Calculations on half-Heusler MgAuSn with DFT (r2SCAN) yield a superconducting temperature at other mu star (0.10) of 0.00 K and a superconducting temperature at other mu star (0.16) of 0.00 K. With DFT (r2SCAN), we obtain for Pb3TiO6 (No. 36) a powder d of 21.5 pm/V, a largest d with pump and harmonic polarised alike of 35.0 pm/V and a Miller ratio of 0.195 pm/V.